DFT results

Calculations on Pd9CoMn2 [I4/mmm] (I4/mmm-type order, 56% pairs of dissimilar atoms) with DFT-PBEsol yield a net spin moment of 1.00 μB/atom.